* YTi2Ni9 (R-3m): HISS computed energy gap 0.0 eV
* MgYPt2Si2 (P-3m1), (11-20) surface, 4.2 Å thick film: DFT-r2SCAN computed energy gap 0.0 eV
* Ca5Mg (P-6m2): DFT-HSE06 computed energy gap 0.0 eV
* Mg2Hf2SbAs (Cmcm): r2SCAN+rVV10 computed energy gap 0.0 eV
* CrGe2F6 (P-1): PBEsol+DMFT computed energy gap 3.1 eV
* Nb2Se (C2/m), (100) surface, 13.9 Å thick film: r2SCAN+SOC computed energy gap 0.0 eV
* Pd2InSb (P21/c), (100) surface, 7.9 Å film: DFT (LDA) computed energy gap 0.0 eV
* Zr2TiSn2Se10 (C2/m), isolated sheet, thickness 1 layer: HSE06+D3 computed energy gap 1.0 eV
* Ta4Mo, (100) thin film, approximately 11 Å thick, {210} in cubic notation, with niobium replacing the outermost tantalum: DFT-HSE06 computed energy gap 0.0 eV
* BaCuGe3 (I4mm), (100) surface, 4.5 Å thick film: DFT-HSE06 computed energy gap 0.0 eV
* Zn2OSe (I-42d), (110) surface, 3.6 Å thick film: DFT-PBEsol computed energy gap 2.5 eV
* VCo3Ga2 (P4/mmm), (101) surface, 10.4 Å thick film: DFT-HSE06 computed energy gap 0.0 eV